First-principles data

GGA-PBEsol run on ordered Ga₀.₈Al₀.₂P (R3m) finished: harmonic average of the effective mass of holes over crystal directions = 0.231 m₀
HSE run on AuCuSnTe₃ (P2₁/m) (remark: doubtful: it includes the strain energy of another functional's geometry) finished: E_f = -0.08 eV per atom
r2SCAN+D3(BJ) run on delta-gallium(II) selenide (P6₃mc) finished: electron band mass = 0.14 m₀ [lab value: GaSe (phase not stated): electron mass 0.5 m_e (in the basal plane, indirect-gap conduction band minimum)]
DD-r2SCANH run on NaCuSe (Cmme), -1% biaxial strain in the (001) plane finished: calculated band-gap energy = 3.49 eV